amorphous Ga-Zn oxide (Ga:Zn = 5:1), 60 Ga atoms, defect-free, quenched sample 5 / r2SCAN (remark: not checked against measurements; a learned potential made the glass) / standard deviation over atoms of the initial-state Ga 1s shift: 0.19 eV / lowest initial-state Ga 1s binding-energy shift (relative to their mean): -0.40 eV / highest initial-state Ga 1s binding-energy shift (relative to their mean): 0.53 eV
amorphous In-Ga mixed oxide with a molar In-to-Ga ratio of 1:5, 60 Ga atoms, defect-free, quenched sample 6 / r2SCAN (remark: not checked against measurements; a learned potential made the glass) / standard deviation over atoms of the initial-state Ga 1s shift: 0.29 eV / lowest initial-state Ga 1s binding-energy shift (relative to their mean): -0.73 eV / highest initial-state Ga 1s binding-energy shift (relative to their mean): 0.55 eV